Formula & Symmetry & Case & Functional & Surface energy γ [J/m^2] \\
\hline
RuNiSi$_{2}$ (100) & No. 4 & 13.7 Å thick & MACE-MPA-0 (machine-learned potential) & 2.10 \\
PbGe2C & P-6m2 & (11-20) surface, 9.8 Å film & DFT-PBE & 0.52 \\
Mg$_{3}$Zn$_{2}$O$_{5}$ (010) & No. 71 & 4.2 Å thick & DFT-PBEsol & 0.90 \\
FePd (10$\bar{1}$0) & No. 166 & 6.2 Å thick & DFT-PBEsol & 2.03 \\